Simulation summary

crystal; symmetry; system; theory; remark; result
hafnium digermanide; Cmcm; +1% uniaxial strain along [001]; MACE-MPA-0 (machine-learned potential); without LO-TO splitting; top optical phonon 211 cm⁻¹
K₂Sr₂AsP; P-4m2; -; WC; -; calculated smallest direct gap 1.017 eV
YScPtPd; F-43m; -; optB86b-vdW; -; volume 19 Å³ per atom
TaMo5; P2/m; +1% uniaxial strain along [100]; r2SCAN; -; "density of states within about 0.2 eV of the Fermi level 0.478 states/eV per atom; energy relative to the unstrained cell 1.365 meV/atom; uniaxial stress, positive in tension 2.694 GPa"